DFT results

TaPbS2 in P63/mmc, no. 194, neutral Pb-on-S antisite, 32-atom host supercell by GGA-PBEsol -> mean outward displacement of first-shell atoms from the defect site 0.064 Å, largest atomic shift in the host crystal 1.209 Å